Formula; Symmetry; Theory; L* (CIELAB colour); a* value; Color parameter b*; CIELAB chroma C*
ordered Sr0.2Ca0.8Pd; P4/mmm, #123; r2SCAN; 85; 1; 17; 17